Simulation summary

Crystal  Space group  Theory  Remark  Theoretical optical gap by G0W0 and the Bethe-Salpeter equation [eV]
Rb4Au3Br  P4/mmm  G0W0 with the Bethe-Salpeter equation (from r2SCAN)  estimated for the indirect exciton, with the direct one at 3.12 eV  1.79
Ruddlesden-Popper Ba2SnO4  -  G0W0 with the Bethe-Salpeter equation (from r2SCAN)  estimated for the indirect exciton, with the direct one at 4.89 eV  4.51